First-principles data

| Crystal | Symmetry | Method | Result |
|---|---|---|---|
| NaSbP2S6 | #14 | r2SCAN | stiffness coefficient c11 37.2 GPa; stiffness coefficient c12 16.8 GPa; stiffness coefficient c13 11.9 GPa; stiffness coefficient c22 35.8 GPa; stiffness coefficient c23 8.4 GPa; stiffness coefficient c33 32.8 GPa |
| intermetallic Ca4NiSn8 | #25 | r2SCAN | ratio of absorption cross-section to particle volume for a small sphere suspended in water at wavelengths of 400 to 700 nm 21 μm²/μm³; ratio of absorption cross-section to particle volume for a small sphere suspended in water at wavelengths of 700 to 1350 nm 3.5 μm²/μm³ |
| intermetallic Nb6NiSn2 | #189 | r2SCAN | 450 nm reflectance 50 %; 550 nm reflectance 55 %; 633 nm reflectance 55 %; 650 nm reflectance 55 % |
| NiAuF5 (nickel gold fluoride) | #15 | r2SCAN+U | average partial charge on nickel by Bader partitioning 1.53 e; average partial charge on gold by Bader partitioning 1.57 e; average partial charge on fluorine by Bader partitioning -0.62 e |
| intermetallic Sc2RuIn3 | #194 | r2SCAN | Sc 3d partial density of states at the Fermi level per eV per Sc atom 0.80; Ru 4d partial density of states at the Fermi level per eV per Ru atom 0.78; In 5s partial density of states at the Fermi level per eV per In atom 0.021; In 5p partial density of states at the Fermi level per eV per In atom 0.23 |
| intermetallic SrIr2Zn2 | #139 | r2SCAN | ratio of absorption cross-section to particle volume for a small sphere suspended in water at wavelengths of 400 to 700 nm 12 μm²/μm³; ratio of absorption cross-section to particle volume for a small sphere suspended in water at wavelengths of 700 to 1350 nm 2.8 μm²/μm³ |
| K3TlAc2O6 (potassium thallium actinium oxide) | #12 | r2SCAN+SOC | spin splitting ΔEVB 0.00 meV; valence-band linear Rashba/Dresselhaus spin-splitting coefficient 0.00 eV Å; conduction-band spin splitting Δc 0.00 meV; spin-splitting strength α in the conduction band 0.00 eV Å |
| intermetallic Na3InBi2 | #14 | r2SCAN+rVV10 | D(EF) 0.003 per eV per atom |